First-principles data

1. diamond cubic Si, complex of interstitial C and interstitial C, charge -1, spin 1/2, about Cs symmetry, nucleus: Si with 4 Si at 2.32 to 2.36 Å, 3.14 Å from the atom with the most spin, mean of 2 alike: DFT-HSE06 (remark: the isotropic part lacks core polarization) principal ²⁹Si hyperfine value (smallest in size) -34.0 MHz, principal ²⁹Si hyperfine value (middle in size) -35.3 MHz, principal ²⁹Si hyperfine value (largest in size) -47.7 MHz
2. ZrSiO4 (I41/amd), vacancy of Si, charge -1, spin 1/2, about C1 symmetry, nucleus: Si with 4 O at 1.62 to 1.63 Å, 2.94 Å from the atom with the most spin: DFT-HSE06 (remark: the state is in doubt; the isotropic part lacks core polarization) principal ²⁹Si hyperfine value (smallest in size) 0.31 MHz, principal ²⁹Si hyperfine value (middle in size) 0.34 MHz, principal ²⁹Si hyperfine value (largest in size) -1.15 MHz
3. zinc-blende SiGe, complex of C on the Si site and a Si-site vacancy, an ordered alloy, charge -1, spin 1/2, about Cs symmetry, nucleus: Si with 4 Ge at 2.40 to 2.41 Å, 2.41 Å from the atom with the most spin, mean of 2 alike: DFT-HSE06 (remark: the ground state is unsure; may be spin-contaminated; the isotropic part lacks core polarization) principal ²⁹Si hyperfine value (smallest in size) -14.3 MHz, principal ²⁹Si hyperfine value (middle in size) -16.0 MHz, principal ²⁹Si hyperfine value (largest in size) -33.1 MHz
4. α-quartz SiO2 (P3221), C on Si's site next to Ge on Si's site, charge +1, spin 1/2, about C1 symmetry, nucleus: Si with 4 O at 1.61 to 1.62 Å, 4.17 Å from the atom with the most spin: DFT-HSE06 (remark: the isotropic part lacks core polarization) principal ²⁹Si hyperfine value (smallest in size) 0.73 MHz, principal ²⁹Si hyperfine value (middle in size) 1.24 MHz, principal ²⁹Si hyperfine value (largest in size) 1.27 MHz
5. HfSiO4 (I41/amd), Al on Si's site, charge +1, spin 1, about C2 symmetry, nucleus: Si with 4 O at 1.62 to 1.63 Å, 3.27 Å from the atom with the most spin, mean of 2 alike: DFT-HSE06 (remark: a lower, rearranged state exists; the isotropic part lacks core polarization) principal ²⁹Si hyperfine value (smallest in size) 1.41 MHz, principal ²⁹Si hyperfine value (middle in size) 1.94 MHz, principal ²⁹Si hyperfine value (largest in size) 2.14 MHz
6. sinoite (Si2N2O), C on the N site, charge 0, spin 1/2, about C1 symmetry, nucleus: Si with 1 O at 1.62 Å, 2 N at 1.72 to 1.73 Å and 1 C at 1.81 Å, 1.81 Å from the atom with the most spin: DFT-HSE06 (remark: the isotropic part lacks core polarization) principal ²⁹Si hyperfine value (smallest in size) 31.7 MHz, principal ²⁹Si hyperfine value (middle in size) 34.7 MHz, principal ²⁹Si hyperfine value (largest in size) 36.2 MHz
7. 4H-SiC, Zn on the Si site, 4H polytype, charge +1, spin 3/2, on the hexagonal site of Si, about C3v symmetry, nucleus: Si with 4 C at 1.87 to 1.89 Å, 1.87 Å from the atom with the most spin, mean of 6 alike: DFT-HSE06 (remark: the isotropic part lacks core polarization) principal ²⁹Si hyperfine value (smallest in size) 7.25 MHz, principal ²⁹Si hyperfine value (middle in size) 8.85 MHz, principal ²⁹Si hyperfine value (largest in size) 9.14 MHz
8. β-Si3N4, complex of B on the Si site and O on the N site, charge -1, spin 1/2, on the N site with 3 Si at a mean 1.74 Å, about C1 symmetry, nucleus: Si with 4 N at 1.71 to 1.80 Å and 1 B at 2.27 Å, 2.27 Å from the atom with the most spin: DFT-HSE06 (remark: this charge is never the stable one; the isotropic part lacks core polarization) principal ²⁹Si hyperfine value (smallest in size) 11.1 MHz, principal ²⁹Si hyperfine value (middle in size) 11.7 MHz, principal ²⁹Si hyperfine value (largest in size) -23.9 MHz
9. monoclinic HfO2 (P21/c), Si on Hf's site, charge +1, spin 1/2, about C1 symmetry, nucleus: Si with 5 O at 1.71 to 1.88 Å, part of the defect, 2.76 Å from the atom with the most spin: DFT-HSE06 (remark: the isotropic part lacks core polarization) principal ²⁹Si hyperfine value (smallest in size) 14.9 MHz, principal ²⁹Si hyperfine value (middle in size) 16.2 MHz, principal ²⁹Si hyperfine value (largest in size) 16.6 MHz
10. alpha-Al2O3 (R-3c, no. 167), complex of Si on the Al site and an O-site vacancy, charge -2, spin 1/2, about C1 symmetry, nucleus: Si with 1 O at 1.90 Å, part of the defect and with the most spin: DFT-HSE06 (remark: the isotropic part lacks core polarization) principal ²⁹Si hyperfine value (smallest in size) -682 MHz, principal ²⁹Si hyperfine value (middle in size) -697 MHz, principal ²⁹Si hyperfine value (largest in size) -911 MHz